First-principles data

Ru<sub>2</sub>Rh in No. 12 | r2SCAN | spectral position of the reflectivity minimum 640 nm | R<sub>min</sub> at the reflectivity dip 71 %
YCuSn in No. 194 | r2SCAN | spectral position of the reflectivity minimum 450 nm | R<sub>min</sub> at the reflectivity dip 34 %
TiNbZn in No. 129 | r2SCAN | spectral position of the reflectivity minimum 500 nm | R<sub>min</sub> at the reflectivity dip 53 %
Y<sub>3</sub>In in No. 71 | r2SCAN | spectral position of the reflectivity minimum 690 nm | R<sub>min</sub> at the reflectivity dip 48 %
Y<sub>4</sub>SbPSe<sub>2</sub> in No. 10 | r²SCAN+rVV10 | spectral position of the reflectivity minimum 710 nm | R<sub>min</sub> at the reflectivity dip 14 %
Y<sub>4</sub>Ag<sub>2</sub>InAl in No. 166 | r2SCAN | spectral position of the reflectivity minimum 390 nm | R<sub>min</sub> at the reflectivity dip 41 %
ScCoPtAl in No. 216 | r2SCAN | spectral position of the reflectivity minimum 580 nm | R<sub>min</sub> at the reflectivity dip 46 %
KCuScS<sub>3</sub> in No. 11 | r2SCAN | spectral position of the reflectivity minimum 720 nm | R<sub>min</sub> at the reflectivity dip 12 %